Simulation summary

DFT-r2SCAN gives an O atom (bonded to 1 Ga and 2 Zn; to 1 In, 1 Ga and 2 Zn without the defect; 3.01 Å from the defect) at an O vacancy (charge 0; the missing O was bonded to 2 In and 1 Zn; nearest metals In at 1.7 Å, Zn at 1.8 Å, In at 1.9 Å, In at 3.3 Å and Zn at 3.3 Å) in In-Ga-Zn oxide (amorphous, 3:1:1 metal atomic ratio) (remark: not checked against measurements; a learned potential made the glass; it may ionize in a larger cell; includes a lasting rearrangement of the glass; with the core hole its sign may differ) an initial-state O 1s core-level shift (CLS) from the mean O binding energy in the defect-free film of -0.30 eV and an O 1s binding energy shift without final-state effects, relative to the same atom in the absence of the defect of -0.31 eV.
transition-state theory on HSE06-D3(BJ)//r2SCAN+rVV10 predicts that the reaction O-H* + MoOCl4 → O-MoOCl3* + HCl at a full inhibitor layer of ethanol (bound by EtOH + OH* → C2H5O* + H2O; 3.4 per nm²) on amorphous SiO2 with 4.1 OH/nm² (surface cell area 1.45 nm², p = 10 Pa) (remark: not checked against measurements; one patch of a glass that a learned potential made; the slab has a lower form; with estimated vibrations) has a log10 of net reaction events per site per second at 250 °C, disregarding competing reactions of -13.0, a log10 of net reaction events per site per second at 400 °C, disregarding competing reactions of -10.4 and a log10 of net reaction events per site per second at 550 °C, disregarding competing reactions of -8.6.
LAK + Boltzmann transport with a constant mean free path predicts that alpha-GeTa3 (DFT-r2SCAN optimised crystal structure) (remark: the same calculation in r2SCAN missed its lab check) has a single-band carrier concentration at 295 K from the absolute value of the mean R_H of 0.710 ×10²² cm⁻³ and a Hall mobility per nm of mean free path at 295 K of 2.61 cm² V⁻¹ s⁻¹.
DFT-r2SCAN gives the (11-20) 180° domain wall in wurtzite LiI (armchair-oriented inversion boundary) (remark: not checked against measurements) a wall energy of 27.1 mJ/m², an areal energy barrier for rigid domain-wall motion by one step of 29.5 mJ/m² and a polarization change across the domain wall of 43.9 μC cm⁻².
transition-state theory on HSE06-D3(BJ)//r2SCAN+rVV10 gives the reaction CH3* + H* → CH4(g) (recombinative desorption) at two bonded surface atoms (Ga-CH3 and N-H) on otherwise bare GaN(11-20) (1.14 nm² surface cell) (remark: r2SCAN+rVV10 missed its lab check on barriers) a log10 of the rate constant in s⁻¹ at 700 °C of 2.5, a log10 of the rate constant in s⁻¹ at 900 °C of 4.3 and a log10 of the rate constant in s⁻¹ at 1100 °C of 5.6.
transition-state theory on ωB97M-V//r2SCAN+rVV10 predicts that the reaction Ru(C5H5)* + H2 → RuH* + CpH on hydroxylated monoclinic ZrO2(-111), with 4.5 bridging OH per nm², carrying the product of O-H* + RuCp2 → O-Ru(C5H5)* + CpH (1.33 nm² cell, gas at 10 Pa) (remark: not checked against measurements; a lower path may exist; the precursor's own reaction is doubtful; with estimated vibrations) has a log10 of the first-order rate constant for reaction of the adsorbed species, in s⁻¹, at 250 °C of -11.9.
r2SCAN+rVV10 with HSE06 band edges gives Pt replacing In (Pt_In) in zinc-blende indium monoarsenide (F-43m) (dopant-favourable growth limit, (Δμ_Pt, Δμ_In) = (-1.06, -0.35) eV with respect to the elements) (remark: not checked against measurements) a defect formation energy ΔH_D,q (q = +1, E_F = E_V) of 2.37 eV, a defect formation energy ΔH_D,q (q = 0, E_F = E_V) of 2.67 eV, a defect formation energy ΔH_D,q (q = -1, E_F = E_V) of 3.33 eV, a defect formation energy ΔH_D,q (q = -2, E_F = E_V) of 4.43 eV and a formation energy with the Fermi level at midgap of 2.58 eV.
harmonic transition-state theory on optB88-vdW//rev-vdW-DF2 predicts that the reaction Hf(NH2)Br* → Hf(HBr)(NH)* on Hf/N-terminated HfN(100) (remark: the same calculation in rev-vdW-DF2 missed its lab check on barriers; the program warned about an electronic state; a pose with a barely broken bond is lower; probably too high; only an estimate, as no saddle converged) has a log10(k_−1/s⁻¹), reverse step, T = 300 °C of 12.1.
r2SCAN+rVV10 predicts that a C atom (in CH3; bonded to 3 H, and to 3 Mo of the surface; one of 3 alike) of the adsorbed product of the step AlMe* → Al* + Me* (earlier: AlMe3 monomer dissociates at its bond to Me, then the fragment gives Me to the face) on clean Mo(110) (θ = 0.89 nm⁻²) (remark: the product may have lower forms) has a shortest C-H bond distance of 1.11 Å, a C-H bond length (max) of 1.12 Å, a closest C–Mo contact distance to the surface of 2.30 Å, a d_max(C–Mo) to the surface of 2.45 Å and a vertical offset Δz from the highest non-H atom of the pre-adsorption surface of 1.8 Å.
r2SCAN+rVV10 gives one H2 molecule in amorphous SiCN:H dielectric whose H atomic fraction is 39% (represented by Si36N22C28H54) (remark: not checked against measurements; the glass is a bond-switching model; in some cells what the saddle joins is unconfirmed, or the top is approximate, as no saddle converged) an energy barrier for permeation from the gas phase to the highest saddle point on the most favourable path through the glass, median across 5 simulation cells of 0.14 eV, a permeation activation energy E_P including zero-point energy (highest point of the easiest path across the glass, gas-phase reference, 5-cell median) of 0.22 eV, a median of E_TS − E_min for diffusion over 5 cells (TS: highest point of the easiest path through the glass, min: lowest-energy site) of 0.26 eV and a zero-point-corrected migration barrier (maximum along the most favorable pathway through the glass, referenced to the deepest site, median of 5 simulation cells) of 0.28 eV.
PBEsol on HSE06 geometries gives P replacing Si (P_Si) in disilicon dinitride oxide (Si2N2O) (Cmc21) (charge -2, spin 1/2, about C1 symmetry, nucleus: Si with 1 O at 1.62 Å and 3 N at 1.71 to 1.72 Å, 2.73 Å from the atom with the most spin) (remark: this charge is never the stable one) a net unpaired spin inside the atomic Voronoi polyhedron of 0.011 electrons.
optB88-vdW//r2SCAN+rVV10 gives the reaction O-H* + HfCl4 → O-HfCl3* + HCl at a full inhibitor layer of bis(dimethylamino)dimethylsilane (bound by SiMe2(NMe2)2 + H* → SiC4H12N* + C2H7N; 2.0 per nm²), less one molecule per cell, on OH/NH-covered β-Si3N4(0001), with 6.0 OH nm⁻² and 6.0 NH nm⁻² (1.50 nm² supercell) (remark: not checked against measurements; from a constrained structure, not a true saddle; the slab has a lower form) an E_TS − E(separated reactants) of -0.35 eV, an activation barrier from the adsorbed state of 1.40 eV and a ΔE_TS = E_TS(with inhibitor) − E_TS(without inhibitor), best site on each surface of -0.42 eV.
rev-vdW-DF2 gives 3-layer WS2 with AbA CaC AbA stacking (stacking listed bottom to top, anions in uppercase, symmetric dual-gate doping, electronic temperature 300 K, fixed atomic positions) (remark: not checked against measurements; rough if the carriers fill a light pocket) a Fermi energy minus valence-band-edge energy at a sheet hole density of 3×10¹³ cm⁻² of -91 meV, a Fermi energy minus valence-band-edge energy at a sheet hole density of 1×10¹³ cm⁻² of -20 meV, a Fermi energy minus valence-band-edge energy at a sheet hole density of 0.3×10¹³ cm⁻² of 22 meV, a Fermi level (CBM set to zero) when doped with 0.3×10¹³ electrons per square centimetre of -78 meV, a Fermi level (CBM set to zero) when doped with 1×10¹³ electrons per square centimetre of -45 meV and a Fermi level (CBM set to zero) when doped with 3×10¹³ electrons per square centimetre of -11 meV.
PBE0-D3(BJ)//ωB97X-D3(BJ) predicts that the gas-phase reaction Ru(cyclo[CHCHCHCHN])(EtCp) + Si(OH)(OSiH3)3 → Ru(EtCp)(OH) + Si(OSiH3)3(cyclo[NCHCHCHCH]) (second reactant: a molecular model of a lone silanol; surface modeled: silica) (remark: not checked against measurements) has an enthalpy of reaction at 298 K of 212.8 kJ/mol.
RPBE//r2SCAN+rVV10 predicts that the reaction MoCl5 → MoCl4* + Cl* on bare NiSi(010), in the setting Pnma, whose b is the shortest axis (1.13 nm² cell) (remark: not checked against measurements; the slab has a lower form) has a reaction energy to the adsorbed products, relative to the separated reactants of -2.62 eV.
rev-vdW-DF2 gives MoF2 on Si-terminated Mo3Si(110) a net QTAIM charge on the adsorbate of -0.10 e, a work function shift on adsorption at 1 adsorbate per 1.35 nm² of 0.55 eV and a top harmonic vibrational frequency of the adsorbed species of 577 cm-1.